First-principles data

HSE run on rutile (TiO2), F(O) center, charge 0, spin 1/2, about Cs symmetry, nucleus: Ti with 6 O at 1.88 to 2.01 Å, 2.84 Å from the atom with the most spin (remark: hardly checked against measurements for such a metal; much of the isotropic part may be the PAW potential's error; the orbital term is left out, and may be large) finished: smallest-magnitude principal value of the ⁴⁷Ti hyperfine tensor = -0.81 MHz, intermediate-magnitude principal value of the ⁴⁷Ti hyperfine tensor = 2.00 MHz, largest-magnitude principal value of the ⁴⁷Ti hyperfine tensor = 4.29 MHz, a_iso^core(⁴⁷Ti) = 5.72 MHz